First-principles data

formula & symmetry & theory & remark & ΔEf [eV/atom] \\
\hline
Al6PAs3Sb2 & No. 156 & GAM & - & 0.27 \\
Mg3TaPd4 & No. 123 & BLYP & doubtful: it includes the strain energy of another functional's geometry & -0.63 \\
WMo5Al2 & No. 115 & LDA+SOC & doubtful: it includes the strain energy of another functional's geometry & -0.21 \\
BaSn2S3 & No. 164 & TM & - & -1.02 \\
V5Ir & No. 65 & DFT-LDA & - & -0.31 \\
TaOI2 & C2/m & MACE-MPA-0+D3(BJ) (machine-learned potential) & - & -1.63 \\
VNiSi & No. 194 & r2SCAN meta-GGA & - & -0.50 \\
Ta3Mo5 & P-4m2 & MS0 & doubtful: it includes the strain energy of another functional's geometry & -0.12 \\
YZnPO & No. 166 & r2SCAN meta-GGA & - & -2.10 \\
LaYPd4Al2 & No. 187 & r2SCAN meta-GGA & - & -0.94 \\
MgAu2Sn & Pm & revTPSS & doubtful: it includes the strain energy of another functional's geometry & -0.34 \\
Zr2Ru & No. 139 & GGA-PBEsol & - & -0.41 \\
Ti2Ru2C3 & No. 12 & optB86b-vdW & doubtful: it includes the strain energy of another functional's geometry & -0.35 \\
MoP2 & C2/m & BEEF-vdW & - & -0.46 \\
CrNi4 & No. 87 & rVV10 & doubtful: it includes the strain energy of another functional's geometry & 0.01 \\
Y2Pt2In & No. 71 & GGA-PBEsol & - & -1.03 \\
CaLaIn4 & No. 44 & GGA-PBEsol & - & -0.50 \\
cobalt cyanamide & No. 194 & RPA@r2SCAN & - & 0.38 \\
BaScAgTe3 & Cmcm & vdW-DF-cx & doubtful: it includes the strain energy of another functional's geometry & -1.17 \\
Ag2AsS3 & No. 44 & HSE06 hybrid DFT & doubtful: it relaxed to a cell whose proportions differ from the given one's by over 8% & -0.13 \\
NbW & No. 221 & rMS-RPBEl & - & -0.05 \\
VTa2N3 & No. 155 & HSE06 hybrid DFT & - & -1.29 \\
LiYSeTe & No. 160 & rev-vdW-DF2 & - & -1.54 \\
Hg3Sn2Se4Te & No. 160 & GGA-PBEsol & - & -0.25 \\